Computed values

| Crystal | Symmetry | System | Theory | Remark | Result |
|---|---|---|---|---|---|
| SnMnInTlI₆ | R3 | - | LAK | - | orientationally averaged effective hole mass (harmonic average) 0.547 m0; highest spin moment of any atom 4.470 Bohr magnetons |
| Ge3Si | C2/m | +1% uniaxial strain along [100] | DFT (PBEsol) | doubtful: the gap is so narrow that the bands may be inverted | orientationally averaged effective hole mass (harmonic average) 0.079 m0 |
| MgAg₂SiO₄ | I-4 | at 2 GPa | DFT (PBEsol) | doubtful | orientationally averaged effective hole mass (harmonic average) 2.258 m0 |
| sodium diselenide | Cmce | - | TASK | - | orientationally averaged effective hole mass (harmonic average) 0.910 m0 |
| ZnMgLi₂Na₂Te₄ | Cm | ε_[010] = +2.4%, uniaxial | DFT (PBEsol) | - | orientationally averaged effective hole mass (harmonic average) 0.494 m0; energy relative to the unstrained structure 1.923 meV atom⁻¹; σ_uniaxial (tensile > 0) 0.963 GPa |
| MgCd3SSe3 | P3m1 | - | vdW-DF3-opt1 | - | orientationally averaged effective hole mass (harmonic average) 0.259 m0 |
| C3H6MoN2O6 | P21/m | at 1.5 GPa | DFT-LDA | doubtful | orientationally averaged effective hole mass (harmonic average) 5.762 m0 |
| SrMgO4 | C2 | - | WC | - | orientationally averaged effective hole mass (harmonic average) 1.838 m0 |